With SevenNet-l3i5+D3(BJ) (machine-learned potential), we obtain for a Sn-on-B substitution in Be2H4BNO3F2 (R3, #146) (sublattice concentration 1/4) a ΔE_sub of 4.87 eV. Calculations on a (110)-oriented Y4CN surface (Imma, #74) (5.0-Å-thick slab) with HSE (remark: doubtful: it includes the strain energy of another functional's geometry) yield a γ_surf of 0.91 J/m^2. With r²SCAN, we obtain for a (11-20)-oriented LiBeAs surface (P6_3mc, #186) (5.8-Å-thick slab) a theoretical electronic band gap of 0.87 eV. Calculations on a (11-20)-oriented HfAuAl surface (P-6m2, #187) (11.0-Å-thick slab) with MS1 yield a γ_surf of 1.84 J/m^2.